First-principles data

crystal & space group & theory & result \\
\hline
Ti3Bi & Cmcm & r²SCAN & average Bader charge of Ti 0.51 e; average Bader charge of Bi -1.54 e \\
Ge$_{6}$Mn$_{6}$Sr & Cmmm, #65 & r²SCAN & average Bader charge of Sr 1.28 e; average Bader charge of Mn 0.48 e; average Bader charge of Ge -0.69 e \\
Al$_{2}$Co$_{3}$Si & P4/mmm, #123 & r²SCAN & average Bader charge of Co -1.51 e; average Bader charge of Al 2.05 e; average Bader charge of Si 0.42 e \\
Cu$_{8}$O$_{23}$Sr$_{16}$ & P$\bar{1}$, #2 & r2SCAN+U & average Bader charge of Sr 1.55 e; average Bader charge of Cu 0.82 e; average Bader charge of O -1.36 e \\